trigonal In2AlSbAs2 (P3m1); mBEEF (remark: doubtful: it includes the strain energy of another functional's geometry); E_form: -0.32 eV atom⁻¹
cubic K2RuZnC6N6 (Fm-3m); DFT-PBEsol; E_form: -0.09 eV atom⁻¹